Calculated properties

Compound  Space group  System  Method  Remark  Result  measured
CoSn  -  thin (10$\bar{1}$0)-oriented layer, with a thickness of about 10 Å  PBEsol+SOC  -  density of states N(E) averaged over approximately E$_F$ ± 0.2 eV 1.108 states/eV per atom  -
PbVAsO$_6$  P312  (11$\bar{2}$0) facet, film thickness 10.0 Å  HSE06 hybrid DFT  -  EA 4.82 eV  -
ScAuZnAl  -  thin (110)-oriented layer, roughly 9 Å in thickness, outermost Zn sites occupied by Li  HSE06 hybrid DFT  -  electron work function 3.27 eV  -
ZnCdHg$_4$S$_2$Se$_4$  Cm  -  GGA-PBEsol  -  shear sound speed (polycrystalline) 1.510 km s⁻¹; θ$_D$^el 170.1 K  -
CaCo$_2$SiGe  I4mm  -  r2SCAN meta-GGA  -  density of states N(E) averaged over approximately E$_F$ ± 0.4 eV 0.441 states/eV per atom  -
LaPd$_5$Ge$_2$  C2/m  -  GGA-PBEsol  -  atomic volume 17.2 Å³ per atom  -
NbW$_2$MoB$_4$  Amm2  neutral tungsten monovacancy, simulation box of 24 atoms  MS-PBEl  doubtful: the average over energy may be far from the value at the Fermi level itself, and can even change the other way  density of states N(E) averaged over approximately E$_F$ ± 0.4 eV 0.342 states/eV per atom  -
FeSi2  Cmce  -  LAK  doubtful: it includes the strain energy of another functional's geometry  enthalpy of formation 0.00 eV atom⁻¹  formation enthalpy = -81.17 kJ/mol (beta-lebanite)
Fe$_6$PtPdNi$_2$  P4mm  (110) facet, film thickness 3.7 Å  HSE06 hybrid DFT  -  calculated band-gap energy 0.00 eV  -
B2 PdAl  -  molybdenum substitutional on palladium, 1 in every 16 substituted  GGA-PBEsol  doubtful  ΔE$_{sub}$ 1.63 eV  -
Ga$_5$NP$_3$As  R3m  (11$\bar{2}$0) facet, film thickness 3.8 Å  HSE06 hybrid DFT  -  EA 3.26 eV  -
GaAl$_2$P$_2$Sb  Cm  (010) facet, film thickness 6.0 Å  HSE06 hybrid DFT  -  surface energy γ 0.80 J m-2  -
CrRu2Zn  P4/mmm  neutral Cr-on-Zn antisite, 32-atom cell  r2SCAN meta-GGA  -  density of states N(E) averaged over approximately E$_F$ ± 0.4 eV 0.827 states/eV per atom; spin polarization ratio near the Fermi energy 54.13 %; M$_{tot}$ per cell 9.869 μ_B; largest local spin magnetic moment μ$_{spin}$ 1.980 μ_B  -
ZrHf$_3$TaCo  Imm2  -  HSE06 hybrid DFT  doubtful: it includes the strain energy of another functional's geometry  enthalpy of formation -0.04 eV atom⁻¹  -
ordered PbSnSe$_{1.5}$Te$_{0.5}$  Amm2  -  r²SCAN+rVV10  -  directional harmonic mean hole mass ⟨1/m$_h$*⟩⁻¹ 0.110 m_e  -
MgAgCuIn  F-43m  -  r2SCAN meta-GGA  -  density of states N(E) averaged over approximately E$_F$ ± 0.2 eV 0.196 states/eV per atom; mean carrier speed at the Fermi energy 14.27 10⁵ m/s  -
Mn2FeAl3  P4/mmm  (110) surface, 8.0 Å film  HLE17  -  magnetic moment 1.40 μB/atom  -
V$_2$Ti$_2$O$_7$  P$\bar{1}$  (010) facet, film thickness 10.0 Å  GGA-PBEsol  -  calculated band-gap energy 0.00 eV  -
Sr$_3$SeTe$_2$  Immm  -  GGA-PBEsol  -  enthalpy of formation -1.83 eV atom⁻¹  -
Mn3Co  I4/mmm  -  r2SCAN meta-GGA  doubtful  calculated band-gap energy 0.00 eV  -
MgAuCu2  I4/mmm  -  r2SCAN meta-GGA  -  density of states N(E) averaged over approximately E$_F$ ± 0.2 eV 0.281 states/eV per atom; mean carrier speed at the Fermi energy 11.40 10⁵ m/s  -
Co$_5$Pd  P$\bar{3}$m1  -  HSE06 hybrid DFT  doubtful: the run may have ended in a false, metastable or unconverged electronic or spin state  magnetic moment 1.67 μB/atom  -
ordered W$_{0.75}$Mo$_{0.25}$S$_{1.25}$Te$_{0.75}$  Pm  neutral interstitial sulfur, 24-atom cell, μ$_i$ = μ$_i$(pure element)  HSE06 hybrid DFT  doubtful: it includes the strain energy of another functional's geometry  formation energy E$_f$ 1.50 eV  -
ordered Ga$_{0.5}$Al$_{0.5}$Se$_{0.5}$S$_{0.5}$  P$\bar{3}$m1  -  MN12-SX  -  calculated maximum gap around the Fermi energy 2.021 eV; calculated energy of the lowest unoccupied state relative to the highest occupied state 2.021 eV  -
Zn6Te5Se  I222  -  r2SCAN meta-GGA  -  effective mass of electrons 0.09 m_e  -
La$_2$AgCu$_4$Ge$_3$  P$\bar{4}$m2  gallium substitutional on germanium (4-fold site), 1 in every 12 substituted  GGA-PBEsol  -  density of states N(E) averaged over approximately E$_F$ ± 0.4 eV 0.439 states/eV per atom  -
Fe$_2$CoAl  F$\bar{4}$3m  (110) facet, film thickness 6.0 Å  GGA-PBEsol  -  electron work function 4.86 eV  -
Co$_6$Zn$_2$CdSi$_3$  Cmmm  -  HSE12  -  density of states N(E) averaged over approximately E$_F$ ± 0.4 eV 0.265 states/eV per atom; formation energy referenced to the P4/mmm phases of Co$_2$ZnSi and Co$_2$CdSi 23.81 meV atom⁻¹  -
LaZrSi  P4/nmm  -  HSEsol  -  calculated band-gap energy 0.00 eV  -
In3BiTe2  I4/mmm  Fe substituting for In (next to 4 Bi and 2 Te), 1 in 15  HSE06 hybrid DFT  -  M$_{tot}$ per cell 3.519 μ_B; largest local spin magnetic moment μ$_{spin}$ 3.453 μ_B  -
SrY4In5  P4/mmm  (110) surface, 10.6 Å film  WC  -  electron work function 3.03 eV  -
Sc$_4$PdCu$_2$Ga  R$\bar{3}$m  neutral copper monovacancy, simulation box of 32 atoms  r²SCAN+D3(BJ)  -  density of states N(E) averaged over approximately E$_F$ ± 0.4 eV 0.674 states/eV per atom  -